crystal; space group; system; functional; remark; highest Γ-point phonon frequency [cm-1]
Na₃VS₃Se; R3m, #160; on the lattice of Ag3VS3Se; MACE-MPA-0 (machine-learned potential); without LO-TO splitting; 455